DFT results

OsSbSe (#14) was studied in r²SCAN+rVV10, where its compression modulus equals 152 GPa.

Bi2FeGaO6 (#146) (temperature: 300) was studied in r²SCAN+U (remark: without scattering by spins), where its lattice thermal conductivity along the most conductive direction at 300 K (BTE, r2SCAN+U) equals 3.60 W m⁻¹ K⁻¹, its orientation-averaged κph at 300 K with all elements monoisotopic (Boltzmann transport, r2SCAN with a Hubbard U correction) equals 3.53 W m⁻¹ K⁻¹, its κph,a (300 K, r2SCAN+U BTE) equals 3.60 W m⁻¹ K⁻¹, its lattice thermal conductivity along the b axis at 300 K (BTE, r2SCAN+U) equals 3.60 W m⁻¹ K⁻¹ and its r²SCAN+U Boltzmann transport lattice thermal conductivity κ_lat along [001] at 300 K equals 3.38 W m⁻¹ K⁻¹.

Within r²SCAN+rVV10, the (102) surface of cesium tungstate (Cs2WO4) (#62) is found to have a surface formation energy of 0.3 J m-2.

tilasite (CaMg(AsO4)F) was studied in r2SCAN, where its formation energy equals -2.7 eV per atom.

Within r²SCANh, MgZnTi2O6 (#146) is found to have a static dielectric constant κ of 21.

Within r²SCAN+rVV10, In4SnTe7 (Pc) is found to have a cell volume per atom of 38 Å³ per atom.

Ca3GaAs3 (Pnma) was studied in HSE06, where its largest principal value of the lattice thermal conductivity tensor at 300 K (HSE06, phonon BTE) equals 2.94 W m⁻¹ K⁻¹.

Within r2SCAN, In2V2O7 (Fd-3m) is found to have a ρ_calc of 6.18 g cm⁻³, an energy relative to competing phases of 87 meV atom⁻¹ and a cohesion energy of 5.29 eV per atom.

MoPt2 (#71) was studied in r²SCAN+rVV10, from the Fermi surface, where its average plasma frequency equals 6.06 eV.

Within an independent-particle absorption spectrum (r²SCAN, shifted to HSE06's gap), CdZn2Te3 (Cc) is found to have a theoretical optical absorption edge minus bandgap of 0.04 eV.

CsCl-type MnHg was studied in r²SCAN+DMFT at 600 K with a fixed double counting, paramagnetic, from the conductivity under 0.5 eV, where its DMFT plasma frequency from the optical conductivity below 0.5 eV equals 3.74 eV.

HfZrMo4 (#216) was studied in r2SCAN, where its formation energy equals -0.1 eV per atom.

Sr2ZnSi (P21/m) was studied in r2SCAN, where its cell volume per atom equals 29 Å³ per atom.

Within Meep, on r²SCAN+rVV10 with the gap of HSE06, CdAl4Sb4S (R3m) is found to have an ER of the wire-grid polarizer (WGP) at 193 nm of 16.2 dB and a transmission of the wire grid at 193 nm of 32 %.

The (001) surface of Li2CoGa8 (P4/mmm) (no spin) was studied in r2SCAN, where its surface formation energy equals 0.7 J m-2.

GeSeS (P21/c) was studied in r²SCAN+rVV10, where its cell volume per atom equals 26 Å³ per atom.